Computed values

With PBE, we obtain for a (100) slab of Mo2AsP (space group Pmn21, No. 31) (film thickness 5.0 Å) a density of states within about 0.2 eV of the Fermi level of 0.562 states/eV per atom.

Calculations on a (11-20) slab of RuIr (space group P-6m2, No. 187) (film thickness 8.2 Å) with PBE yield a density of states within about 0.2 eV of the Fermi level of 1.570 states/eV per atom.

Calculations on a (001) slab of FeB-type YNi (space group Pnma, No. 62) (film thickness 10.8 Å) with r²SCAN yield a density of states within about 0.2 eV of the Fermi level of 0.560 states/eV per atom.

Calculations on a (11-20) thin film of CaSi2 (t ≈ 8 Å, outermost Ca atoms replaced with Ba) with PBE yield a density of states within about 0.2 eV of the Fermi level of 0.347 states/eV per atom.

With PBE, we obtain for a (100) slab of Sn (space group Imma, No. 74) (film thickness 14.4 Å) (remark: doubtful: the k-mesh, or the interpolation on it, may be too coarse) a density of states within about 0.2 eV of the Fermi level of 0.630 states/eV per atom.

With PBE, we obtain for a (110) slab of RuFe2Ni (space group P4/mmm, No. 123) (film thickness 8.4 Å) a density of states within about 0.2 eV of the Fermi level of 1.455 states/eV per atom, a spin polarisation near the Fermi level of 0.81 % and a largest spin moment on one atom of 2.920 μB.

With PBE, we obtain for the (11-20) surface of hcp Al (space group P63/mmc) (7.1 Å film) (remark: doubtful) a density of states within about 0.2 eV of the Fermi level of 0.509 states/eV per atom.

Calculations on Na2Au3 (space group Immm, No. 71) with PBE yield a density of states within about 0.2 eV of the Fermi level of 0.234 states/eV per atom, a shear modulus (Hill average) of 13.82 GPa and a Young's modulus (Hill average) of 37.42 GPa.